Calculated properties

Q: What does r2SCAN give for Zn2Fe8TiHf in P-4m2 (1:1 superlattice) (remark: doubtful)?
A: The near-Fermi-level density of states (DOS, window half-width ≈ 0.4 eV) is 0.717 states/eV per atom and the spin polarisation of the electronic states near the Fermi level is -31.60 %.

Task: estimate the PBEsol result for InScTe2 in P-6m2 (2:2 superlattice).
Answer: near-Fermi-level density of states (DOS, window half-width ≈ 0.4 eV) 0.386 states/eV per atom

Q: What does PBEsol give for gamma'-molybdenum monocarbide in P6_3/mmc?
A: The near-Fermi-level density of states (DOS, window half-width ≈ 0.4 eV) is 0.391 states/eV per atom.

Q: What does r2SCAN give for V4TaZr in Pmma (2:2 superlattice) (remark: doubtful: this method may have relaxed the cell to another structure than the given one)?
A: The near-Fermi-level density of states (DOS, window half-width ≈ 0.4 eV) is 1.496 states/eV per atom, the G_Hill is 20.75 GPa and the Young's modulus E in the Hill approximation is 59.77 GPa.

Q: What does r2SCAN give for LuCrO4 in I41/amd?
A: The near-Fermi-level density of states (DOS, window half-width ≈ 0.4 eV) is 0.346 states/eV per atom, the spin polarisation of the electronic states near the Fermi level is 99.95 % and the largest atomic spin magnetic moment is 1.032 μ_B.

Task: estimate the r2SCAN result for Au2Ag2Pd in Pmmn (2:2 superlattice) (remark: doubtful).
Answer: near-Fermi-level density of states (DOS, window half-width ≈ 0.4 eV) 0.277 states/eV per atom

Q: What does HSE06 give for Al2Ni in Fm-3m?
A: The near-Fermi-level density of states (DOS, window half-width ≈ 0.4 eV) is 0.336 states/eV per atom.

Q: What does r2SCAN give for quaternary Heusler MnFeCoGa in F-43m (1 + 1 superlattice)?
A: The near-Fermi-level density of states (DOS, window half-width ≈ 0.4 eV) is 1.017 states/eV per atom, the spin polarisation of the electronic states near the Fermi level is -50.59 % and the largest atomic spin magnetic moment is 3.014 μ_B.